Simulation summary

Compound & Space group & Theory & Result \\
\hline
Hf2VPd4As4 & Pm & r²SCAN & average Hf Bader charge 1.77 e; average V Bader charge 1.15 e; average Pd Bader charge -0.45 e; average As Bader charge -0.72 e \\
BiRuO4 & C2/c & r²SCAN & largest sphere-integrated spin magnetic moment 1.35 μ_B; average spin splitting in the highest 1 eV of occupied states 0.104 eV; average spin splitting in the lowest 1 eV of unoccupied states 0.094 eV; altermagnetic stabilisation energy, min E_other − min EAM 21 meV per magnetic atom \\